- amorphous SiO2 with 2.1 OSiMe3 and 2.1 OH per nm², etch step (*O)3Si(OSi(CH3)3) + HF(g) + HF(g) → (*O)3SiF + HF(g) + Si(CH3)3(OH)(g) (HF replacing OSi(CH3)3, with a second HF as the proton's relay), at the Si that starts bonded to O at 1.59, O at 1.61, O at 1.65 and O at 1.65 Å, whose 1.59 Å bond breaks, 1.45 nm² cell: HSE06-D3(BJ)//r2SCAN+rVV10 with a ωB97M-V cluster correction (remark: r2SCAN+rVV10 missed its lab check on barriers; one patch of a glass that a learned potential made; one site of one small amorphous model) E_act (adsorbed reactants → TS) 1.06 eV, TS energy relative to isolated reactants 0.15 eV, maximum energy increase from any state to any later state along the reaction path, counting desorption 1.15 eV